First-principles data

Task: estimate the optB88-vdW result for MoSn3S5Se3 (Cm).
Answer: density of states within about 0.4 eV of the Fermi level 0.482 states/eV per atom

Q: What does PBEsol give for NiV2O6 (Cmmm) (on the lattice of NiTa2O6)?
A: The density of states within about 0.4 eV of the Fermi level is 0.406 states/eV per atom, the spin polarisation near the Fermi level is -20.70 % and the largest spin moment on one atom is 1.419 μB.